Simulation summary

strontium-doped HfO2, monoclinic P21/c polymorph, 3.12% cation-site substitution, 1.56% of O sites vacant as compensation, in-plane cell vectors of the polar phase's (001) plane scaled by -3% biaxial strain, own orientation of lowest energy, one special quasi-random Hf31SrO63 cell / DFT (PBEsol) (remark: not checked against measurements) / energy relative to the polar orthorhombic Pca2_1 film: -36.1 meV per formula unit
zinc blende InP (F-43m, cubic), substitutional Ag impurity at the In site, q = -2 / hybrid DFT (HSE06) / Ag–P distance to the 4 nearest P neighbors: 2.50 Å / spring constant along the Ag–P axis for each of the 4 nearest P atoms: 3.3 eV/Å²
pristine α-Al2O3(0001), Cl atom (bonded to Al of the surface; one of 3 alike) of reacted PCl3 (split into P (on O) and 3 × Cl (on Al)), surface coverage 0.73 nm⁻² / r2SCAN on r2SCAN+rVV10 geometries (remark: other products may be lower) / ground-state partial charge on Cl from Bader analysis: -0.80 e / Q_Bader of Cl (final state, incl. core-hole charge): 0.04 e / increase in the adsorbate's Bader electron population with the core hole (an overestimate of the charge transfer): 0.17
Rh (Fm-3m, cubic), 1/2⟨110⟩ dislocation of edge character, 1/2⟨110⟩(111) slip system, dislocation line along ⟨112⟩, dipole array with a core–core distance of 24 Å / RPBE on PBEsol geometries (remark: not checked against measurements) / dislocation energy per unit length, including core and elastic contributions: 1.349 eV/Å
amorphous oxide with a metal composition of In:Ga:Zn = 2:1:1, In atom (bonded to 6 O at 2.11 to 2.39 Å), defect-free, melt-quenched sample 4 / LAK on r2SCAN geometries (remark: such values missed their lab check, which had only other elements; a learned potential made the glass; the sign means little, as η is near 1) / ¹¹⁵In nuclear quadrupole coupling constant (C_Q): -161 MHz
second transition state in the aqueous cleavage of the Ge-O bond of GeH3-OH by HF with H3O⁺, 3 further explicit waters, etchant at 1 mol/L, its parts already together, associative path; at this point: Ge-O breaks / ωB97M-V/SMD//B3LYP-D4 / partial charge on the central Ge from IAO population analysis: 0.89 e / q_IAO(leaving O): -0.76 e
gaseous In(NCO)3⁺, doublet, cation of: tris(isocyanato)indium / ωB97X-D3(BJ) / length of the shortest bond between central In and ligand N: 1.938 Å / longest In–N distance from the central atom to a ligand: 2.261 Å / smallest N–In–N bond angle: 96 degrees / maximum N-In-N angle: 167 degrees
Mo(110)-(2×1) with 0.5 ML of O in threefold hollow sites, surface Mo atom (bonded to H, O and 10 Mo, and to C of the adsorbate; 1.0 Å below the adsorbate-free surface's top heavy atom) beside intact adsorbed AlEt3, surface coverage 0.89 nm⁻² / r2SCAN+rVV10 (remark: at best metastable, as a reacted form is lower) / molybdenum–hydrogen bond length: 2.01 Å / molybdenum–oxygen bond length: 2.14 Å / min. Mo-Mo bond distance: 2.61 Å / longest Mo–Mo bond length: 3.24 Å / substrate–adsorbate bond distance d(Mo–C): 2.57 Å
amorphous SiO2 film surface with an areal OH density of 4.1/nm², bis(ethylcyclopentadienyl)ruthenium adsorbed on a full inhibitor layer of acetic acid (bound by AcOH + OH* → C2H3O2* + H2O; 3.4 per nm²), 1.45 nm² supercell / transition-state theory on optB88-vdW//r2SCAN+rVV10 (remark: not checked against measurements; one patch of a glass that a learned potential made; the slab has a lower form; with estimated vibrations) / Arrhenius activation energy E_a,des for desorption of the intact molecule, T = 250 °C: 1.02 eV / log10 of the rate constant for non-dissociative desorption in s⁻¹ at 150 °C: 6.0 / log10 of the rate constant for non-dissociative desorption in s⁻¹ at 250 °C: 8.4 / log10 of the rate constant for non-dissociative desorption in s⁻¹ at 350 °C: 9.9
Rb2Au3Tl (Pmma, orthorhombic), r2SCAN-relaxed structure, a < b < c / hybrid DFT (HSE06) / ballistic-limit conductance per cross-sectional area, current crossing the (111) plane: 0.0872 ×10¹⁵ S/m²
slab model of the orthorhombic Pca21 ZrO2 (010) surface (free-standing, 2 cation layers), clean slab with relaxed in-plane lattice vectors, areas from the initial (as-cut) cell, polar axis along [001] / HSE06 on r2SCAN+rVV10 geometries (remark: not checked against measurements; the film left that phase as it relaxed, and what it became depends on the search) / slab energy in excess of the bulk crystal divided by the total area of both surfaces: 0.607 J/m² / E − E(bulk monoclinic P21/c): 570.8 meV per cation / absolute difference in E_vac between the top and bottom surfaces: 0.00 eV
amorphous oxide with a metal composition of In:Ga:Zn = 1:4:1, O atom (neighbours Ga at 1.87 Å (which has 4 O), Ga at 1.91 Å (4 O), Ga at 1.95 Å (4 O); 2.6 Å from the defect) at an O vacancy (charge +1; the missing O was bonded to 3 Ga; nearest metals Ga at 1.7 Å, Ga at 2.0 Å, Ga at 2.1 Å, Ga at 2.8 Å and Ga at 3.4 Å) / DFT (r2SCAN) (remark: not checked against measurements; a learned potential made the glass; this form is never the stable one in HSE06) / ¹⁷O a_iso: -43.7 MHz / ¹⁷O hyperfine tensor eigenvalue closest to zero: -35.3 MHz / ¹⁷O hyperfine principal value (intermediate in magnitude): -35.5 MHz / ¹⁷O HFC tensor principal value of greatest magnitude: -60.3 MHz
CH3OH(ads) → CH3O(ads) + H(ads) on Si-terminated Mo5Si3(110) / harmonic transition-state theory on optB88-vdW//rev-vdW-DF2 (remark: the same calculation in rev-vdW-DF2 missed its lab check on barriers) / log10 k_fwd (s⁻¹) at 200 °C: 9.9 / log10 k_fwd (s⁻¹) at 300 °C: 10.3 / log10 k_fwd (s⁻¹) at 400 °C: 10.7 / common logarithm of the rate constant of the back reaction in s⁻¹ per site, at 300 °C and unit coverages: -0.8 / base-10 logarithm of the reactive sticking coefficient at 300 °C: -1.1
amorphous oxide with a metal composition of In:Ga:Zn = 1:3:2, O atom (bonded to 1 In, 1 Ga and 1 Zn; 3.42 Å from the defect) at an O vacancy holding one H (charge -1; as H on metal; the missing O was bonded to 3 Ga; nearest metals Ga at 1.4 Å, In at 2.1 Å, Zn at 2.4 Å, Ga at 3.3 Å and Ga at 3.4 Å) / DFT (r2SCAN) (remark: not checked against measurements; a learned potential made the glass; metals trap two of the electrons, and in HSE06 such forms are almost never as stable as charge +1; without the cell's charged background, about 0.2 eV higher per unit of positive charge; with the core hole its sign may differ) / ΔE_B(O 1s, initial state) with respect to the pristine-film O average: -0.51 eV / initial-state O 1s core-level binding energy shift relative to the same atom in the defect-free structure: -0.59 eV
the reaction iPr-dad* → 2 CH3CH(CH3)NCH* on Si-terminated CoSi2(111), iPr-dad: 1,4-diisopropyl-1,4-diazabutadiene / rev-vdW-DF2 / breaking C–C bond length in the transition state: 1.95 Å / absolute value of the transition-state imaginary frequency, frozen slab: 339 cm⁻¹ / net charge on the adsorbate at the saddle point (Bader partitioning): -1.92 e / ZPE correction to the forward barrier: -0.11 eV
the gas-phase dissociative electron attachment e⁻ + MoF3(NH2) → MoF3⁻ + NH2 / r2SCAN-D4//ωB97X-D3(BJ) (remark: not checked against measurements; a ground state's spin is unsure) / 0 K thermochemical threshold energy: 1.76 eV
HCN bound to the (001) face of β-Mo2N terminated by both molybdenum and nitrogen / RPBE//rev-vdW-DF2 (remark: the same calculation in rev-vdW-DF2 missed its lab check on binding energies) / harmonic free energy of adsorption at 10 Pa and 200 °C: -0.30 eV / harmonic free energy of adsorption at 10 Pa and 300 °C: -0.05 eV / harmonic free energy of adsorption at 10 Pa and 400 °C: 0.20 eV
amorphous InGaZnO4 of low density (5.53 g/cm³), 96 O atoms, defect-free, quenched sample 1 / HSE06 on r2SCAN geometries (remark: such values missed their lab check; a learned potential made the glass) / site-averaged absolute value of C_Q for ¹⁷O (all O sites): 3.89 MHz / ¹⁷O QCC C_Q (mean magnitude over the 51 oxygen atoms coordinated to 3 metal centers): 4.98 MHz / ¹⁷O QCC C_Q (mean magnitude over the 45 oxygen atoms coordinated to 4 metal centers): 2.65 MHz
monoclinic HfO2 (P2_1/c, monoclinic), substitutional N impurity at the O site neighboring a vacancy on the O sublattice, O site (4 × Hf, 2.14–2.25 Å), q = -1 / DFT (r2SCAN) (remark: such values missed their lab check, which had only other elements; the frozen core may make Hf's shifts 10 to 20% too large) / hafnium 4f initial-state core-level shift (CLS) in binding energy with respect to the pristine crystal, for the one atom with the lower value among 2 inequivalent types 1.7 Å from the center of the defect: -0.89 eV / initial-state Hf 4f core-level binding energy shift relative to the pristine crystal for an atom 1.7 Å from the defect center (higher value of 2 inequivalent site types at that distance): -0.69 eV / Hf 4f binding-energy shift from the defect-free crystal in the initial-state approximation (average of 2 atoms 2.9 Å from the defect center): -0.49 eV / Hf 4f initial-state CLS (binding-energy scale, perfect-crystal reference) of one atom at a distance of 3.2 Å from the defect centre: -0.35 eV / Hf 4f initial-state CLS (binding-energy scale, perfect-crystal reference) of one atom at a distance of 3.3 Å from the defect centre: -0.30 eV
LiCaGe2 (Pnma, orthorhombic), r²SCAN meta-GGA geometry, axes labelled c, a, b from longest to shortest / r2SCAN with spin–orbit coupling / ballistic-limit conductance per cross-sectional area, current crossing the (111) plane: 0.320 ×10¹⁵ S/m²
gas-phase reaction HfCl4(NMe3) → HfCl4 + NMe3 / ωB97M-V//PBE0-D3(BJ) (remark: not checked against measurements) / bond dissociation enthalpy (BDE) at 298 K: 103.5 kJ mol⁻¹ / Δ_rG (298 K, 1 bar): 53 kJ mol⁻¹ / Δ_rG (500 K, 1 bar): 17 kJ mol⁻¹ / Δ_rG (700 K, 1 bar): -17 kJ mol⁻¹
Ru(0001) at a terrace loading of 1.0 Cl/nm², etch step *RuCl2 + *Cl → RuCl3(g) (the Ru is an adatom, and takes Cl from the terrace), 1.01 nm² surface cell / RPBE//r2SCAN+rVV10 (remark: not checked against measurements; its electronic state is in doubt; the products lie above the transition state; the saddle covers only part of the step; the saddle may be that of another motion) / E_act: 0.70 eV
HI adsorbed on Si-terminated tetragonal MoSi2(112) precovered with 14.5 O per nm², 1.24 nm² cell / r2SCAN+rVV10//rev-vdW-DF2 (remark: the same calculation in rev-vdW-DF2 missed its lab check on clean surfaces; the surface itself rearranges; the layer has a lower arrangement that the search missed; may include a further rebuilding of the surface) / surface binding energy of the adsorbate, E_b (negative if bound): -0.73 eV
Zn+Ti co-substituted rocksalt AlN (cation-site fractions: 8.33% Zn, 8.33% Ti), zero stress, one Al40Zn4Ti4N48 special quasirandom structure (SQS) / r2SCAN+rVV10 / effective coordination number of N: 5.9 / average bond length of N: 2.036 Å
AlN(10-10), with one NH2 on each top Al and one H on each top N, cell's unreacted N-H bonds (4, held in place) around the step N-H* + HfCl4 → N-HfCl3* + HCl, 0.9 nm² cell / PBEsol Born charges (remark: not checked against measurements; rough, from few k-points) / integrated molar absorption coefficient summed over their IR stretching bands (before the step, field normal to the surface): 91 km/mol
YAl3N4 (Cm, monoclinic), substitutional Mn impurity at the Y site, ordered phase of the alloy / DFT (r2SCAN) / net atomic charge of Mn from Bader analysis, defect charge state +2: 1.64 e / net atomic charge of Mn from Bader analysis, defect charge state +1: 1.57 e / net atomic charge of Mn from Bader analysis, defect charge state 0: 1.46 e / net atomic charge of Mn from Bader analysis, defect charge state -1: 1.25 e
elementary step RhCl(CO)* → Rh(CO)* + Cl* at the Al/Rh-terminated (110) surface of RhAl / r2SCAN+rVV10//rev-vdW-DF2 (remark: this method puts whole depositions too far uphill) / Δ_rE for separately adsorbed species: 0.27 eV
hydrogenated amorphous carbon (a-C:H, 36 at.% H, C96H54 cell), one Xe atom, most favorable site in one cell, center to nearest glass atom 2.36 Å before insertion, shortest contact after insertion 2.67 Å for Xe–H / r2SCAN on r2SCAN+rVV10 geometries (remark: not checked against measurements; the glass is a bond-switching model) / incorporation energy relative to the isolated gas species (negative if bound): 0.96 eV
Si27C18O45H54 supercell representing low-k OSG (SiCOH) with 2 terminal methyls per 3 Si, reaction Si-O + H2 → Si-H + H-O of one molecule with one Si-O bond, site selected as typical, Si–O distance 1.64 Å, first shell of 3 O and 1 C for the attacked Si and 2 Si for the leaving O, Si–O–Si = 138° / r2SCAN on r2SCAN+rVV10 geometries (remark: barely checked against measurements; the glass is a bond-switching model; probably about 0.2 eV too low, to judge by coupled cluster on molecules) / relative TS energy ΔE_TS (w.r.t. the gas-phase reactant and guest-free glass): 2.82 eV / E_act with respect to the molecule's most favorable state next to the bond: 2.81 eV
gas-phase reaction Nb(NtBu)H(NEt2)2 → Nb(NtBu)(NEt2) + HNEt2 / transition-state theory on r2SCAN-D4//PBE0-D3(BJ) (remark: not checked against measurements; the saddle lies below the separated products; a ground state's spin is unsure; the products need a change of spin) / log10 of the high-pressure-limit unimolecular rate constant k∞ in s⁻¹ at 200 °C: -12.0 / log10 of the high-pressure-limit unimolecular rate constant k∞ in s⁻¹ at 300 °C: -6.5 / log10 of the high-pressure-limit unimolecular rate constant k∞ in s⁻¹ at 400 °C: -3.6
a single Cu adatom at a close-packed step, with Al in every second site of its edge, of Cu(100) / transition-state theory on r2SCAN+rVV10 (remark: this method missed its lab check on barriers; the added element's arrangement is assumed) / k_hop,down per path (T = 25 °C): 0.79 s⁻¹ / k_hop,down per path (T = 100 °C): 280 s⁻¹ / k_hop,down per path (T = 250 °C): 230000 s⁻¹ / k_hop,down per path (T = 400 °C): 9.4e+06 s⁻¹
ceria (CeO2) (Fm-3m), interstitial Ru, in the growth that favours it most, with chemical potentials relative to the elements of 0 eV for Ru / r2SCAN with HSE06 band edges (remark: a lower state may be missing; an unsure finite-size correction; not checked against measurements) / E_f(q = +4, E_F = E_VBM): -6.38 eV